DFT results

Task: estimate the r2SCAN on r2SCAN+rVV10 geometries result for a free-standing (010) slab of polar orthorhombic (Pca21) ZrO$_{2}$ with 6 cation layers (polar axis ∥ c, double-sided H$_{2}$O adsorption at 2 per 27 Å² per face) (remark: the same calculation in r2SCAN+rVV10 missed its lab check).
Answer: γ$_{surf}$ (mean of both faces, relative to the crystal and free H2O at 0 K) -0.16 J m-2 and ΔE per adsorbed H$_{2}$O with respect to the clean film (negative when adsorption is favored) -1.694 eV

Task: estimate the r2SCAN+rVV10 result for a free-standing (111) film of 4 cation layers cut from polar orthorhombic (Pca21) HfO2 (polar axis c, with 1 × (F⁻ added on the positive face and O replaced by F on the negative face) per 45 Å² cell) (remark: not checked against measurements).
Answer: γ$_{surf}$ (mean of both faces, relative to the crystal and free HF and H2O at 0 K) 1.12 J m-2, energy with respect to the bulk monoclinic (P21/c) phase and isolated HF and H$_{2}$O molecules at 0 K 436.8 meV per cation, ΔE$_{bulk}$ of the parent phase relative to the m-phase (P21/c) 44.8 meV per cation, energy change relative to the clean slab per surface charge pair added, with HF uptake and H$_{2}$O release (negative if favourable) -3.389 eV, E$_{vac}$ at the face with positive polarisation charge referenced to E$_{vac}$ at the face with negative polarisation charge 0.59 eV and ionisation potential shift relative to the clean slab (measured from the bulk valence band maximum, averaged over the two faces) 0.23 eV